Computed values

EAM (force field) gives L10 FeNi (remark: doubtful: the cell and its end members may not have kept one structure) a ΔE$_{mix}$ vs. Fm-3m Ni and Fm-3m Fe of -5.284 meV atom⁻¹.